Computed values

Crystal, Space group, System, Theory, Remark, Result
Ir3Pt5P3, I4_1md, -, r²SCAN, -, volumetric mass density 16.71 g cm⁻³; energy above the lowest-energy combination of other phases 33 meV atom⁻¹; cohesive energy per atom 5.83 eV per atom; density of states at the Fermi energy 0.41 per eV per atom
Sc4AsS4, I4/m, -, r²SCAN, -, elastic shear modulus 53 GPa; elastic modulus 131 GPa
BaPbTe2, Fd-3m, (1 0 0) surface, r²SCAN, -, ionisation energy 4.65 eV
CaMgGaTaO6, Pc, "(0 1 0) surface, against: SiC", "band alignment (HSE06, as a correction to r2SCAN)", about 1.4 eV less on a face of like energy, HSE06 valence band offset (hole barrier) from cubic SiC 2.25 eV